Calculated properties

Within DFT (r2SCAN), C on Ge's site next to Sb on Ge's site in diamond-cubic Ge [Fd-3m] (at the measured lattice, charge +1, atom: Ge with 1 C at 2.10 Å and 3 Ge at 2.49 to 2.50 Å, 2.1 Å from the defect) is found to have a ground-state Bader charge of Ge of 0.33 e and a Δq_Bader(Ge) relative to the pristine bulk of 0.33 e.